DFT results

reaction Rh(C2H4)2(acac)* → Rh(CH3C(O)CHC(CH2)O)(C2H4)2* + H* on Rh(211) precovered with 7.9 O per nm², 1.78 nm² cell, acac: acetylacetonate | harmonic transition-state theory on RPBE//rev-vdW-DF2 (remark: the surface itself rearranges; any barrier to entering the layer is left out; may be too fast, as any rise to the separated fragments isn't counted) | log10 of the reactive sticking probability at 300 °C, assuming no blocking by the layer: -26.0
reaction Mo(C6H6)2* + O* → Mo(C6H6)* + cyclo[CH(O)CHCHCHCHCH]* on Mo(321) | harmonic transition-state theory on r2SCAN+rVV10//rev-vdW-DF2 (remark: the same calculation in rev-vdW-DF2 missed its lab check on barriers; an adsorbate's ring lies on the surface, and has nearly left its metal; the barrier may be far too high, as the path may not begin at the reactant's lowest pose; only an estimate, as no saddle converged) | log10 of the site-normalized forward rate constant in s⁻¹ at unit coverages, 200 °C: -14.8 | log10 of the site-normalized forward rate constant in s⁻¹ at unit coverages, 300 °C: -9.9 | log10 of the site-normalized forward rate constant in s⁻¹ at unit coverages, 400 °C: -6.4
hexagonal La2O3 (P-3m1), Bi on La's site, net spin 0 μB at charge +2 and 1 μB at charge +1 | DD-r2SCAN (remark: one charge is never the lowest (negative U); such values missed their lab check) | vertical PL energy, conduction band electron captured by the defect at q = +2: 2.05 eV | E_opt (vertical), electron photoionization to the conduction band from charge +1: 5.76 eV
Mo3Si (Pm-3n), Pd migration by the interstitial mechanism | RPBE on r2SCAN geometries (remark: not checked against measurements) | migration energy for three-dimensional diffusion: 1.35 eV | transition-state solution energy of Pd, highest saddle, vs. elemental bulk Pd: 6.92 eV